Simulation summary

hexagonal MoP, applied [11$\bar{2}$0]–[0001] shear of +1.2% / optB88-vdW / frequency of the lowest Γ-point optical mode (negative values denote imaginary frequencies) 374.2 1/cm
trigonal rubidium lithium aluminum fluoride (Rb$_2$LiAlF$_6$) (space group P$\bar{3}$m1), ε$_{biax}$ = -3% in the (11$\bar{2}$0) plane, all other strains zero / PET-MAD-S 1.6 (machine-learned potential) / frequency of the lowest Γ-point optical mode (negative values denote imaginary frequencies) 70.15 1/cm
trigonal Ni-Cd-In compound Ni$_9$CdIn$_2$ (space group P$\bar{3}$m1), lattice fixed to that of Pt$_9$CdIn$_2$ / MACE-MPA-0 (machine-learned potential) / frequency of the lowest Γ-point optical mode (negative values denote imaginary frequencies) -90.73 1/cm
orthorhombic Sc-Ga compound ScGa$_2$ (space group Cmcm) / DFT-HSE06 / frequency of the lowest Γ-point optical mode (negative values denote imaginary frequencies) 41.67 1/cm
cubic Ca-Y-Ir compound CaYIr$_4$ (space group F$\bar{4}$3m), (001) plane strained biaxially by +3% / DFT-PBEsol / frequency of the lowest Γ-point optical mode (negative values denote imaginary frequencies) 55.36 1/cm
orthorhombic Al$_6$P$_5$As (space group C222), +2.4% [010] uniaxial strain / DFT-r2SCAN / frequency of the lowest Γ-point optical mode (negative values denote imaginary frequencies) 121.9 1/cm / mean phonon thermal conductivity κ$_{ph}$ at a temperature of 300 K 49.83 W m-1 K-1 / orientation-averaged phonon thermal conductivity at 300 K for isotopically pure material 49.83 W m-1 K-1
rhombohedral strontium cadmium tin oxide (SrCdSn$_2$O$_6$) (space group R3) / DFT-PBEsol / frequency of the lowest Γ-point optical mode (negative values denote imaginary frequencies) 94.63 1/cm / average ε$_∞$ 4.890 / long-wavelength refractive index n$_∞$ averaged over polarisation directions 2.211 / Δn (n$_e$ − n$_o$) -0.039
monoclinic CaCoS$_2$O$_8$ (space group C2/m) / DFT-PBEsol / frequency of the lowest Γ-point optical mode (negative values denote imaginary frequencies) -31.52 1/cm